{"formula": "ZnPb3O4", "sg": "P4mm", "case": "-0.5% uniaxial strain along [100]", "xc": "revPBE+D3(BJ)", "CBM effective mass [m₀]": 0.38}
{"formula": "ordered Hf₀.₅Zr₀.₅O₂", "sg": "Cmmm, #65", "xc": "WC", "remark": "doubtful: it includes the strain energy of another functional's geometry", "relative energy E_rel (reference: P21/c structure) [meV atom⁻¹]": 0.53}
{"formula": "Ga₈GeO₁₆Sn", "sg": "P-1, #2", "case": "(010) biaxial strain, ε = -3%", "xc": "r²SCAN", "distance from tin to the furthest atom in its first coordination sphere [Å]": 2.059, "perpendicular strain ε⊥ along the (010) normal [%]": 3.761}
{"formula": "Ta₂O₅ (tantalum pentoxide)", "sg": "I4/mmm, #139", "xc": "SevenNet-0+D3(BJ) (machine-learned potential)", "enthalpy of formation [eV per atom]": -2.71, "expt.": "Ta2O5 (phase not stated): formation enthalpy = -486 kcal/mol (298 K)"}